DFT results

crystal; symmetry; method; formation energy [eV per atom]
Y3Au3Ag3AlGa2; Imm2; PET-OMat-S (machine-learned potential); -0.53
ordered Ba0.5Sr0.5Zn; P4/mmm, #123; DFT-LDA; 0.02
CaLa2Ir; R3m, #160; DFT (r2SCAN); -0.49
MoCu; Pmma, #51; MACE-MPA-0 (machine-learned potential); 0.18